Computed values

At the r²SCAN level, the neutral Sb_Pd defect (12-fold site) in Pd6Sb2P (P31m, no. 157) (27-atom cell) shows a DOS within ~0.4 eV of EF of 0.413 states/eV per atom. At the HSE03 level, ordered PtS0.2Se1.8 (P3m1, no. 156) shows a DOS within ~0.4 eV of EF of 0.157 states/eV per atom. According to r²SCAN, a neutral Pd vacancy (12-fold site) in Pd5HgP (P4/mmm) (28-atom cell) has a DOS within ~0.4 eV of EF of 0.380 states/eV per atom. According to HSE, the Ag_Pt defect in TiIrPt2 (P4/mmm, no. 123) (1 in 16) has a DOS within ~0.4 eV of EF of 0.379 states/eV per atom.